amorphous InGaZnO₄ with a low mass density of 5.24 g cm⁻³, Zn atom (bonded to 4 O; 3.02 Å from the defect) at an O vacancy (charge +2; the missing O was bonded to 2 Ga and 1 Zn; nearest metals Ga at 2.2 Å, Zn at 2.3 Å, Ga at 2.6 Å, Zn at 3.0 Å and Ga at 3.3 Å) / LAK on r2SCAN geometries (remark: such values missed their lab check; a learned potential made the glass; the structure isn't a minimum in HSE06; includes a lasting rearrangement of the glass) / quadrupole coupling C_Q of ⁶⁷Zn 17.2 MHz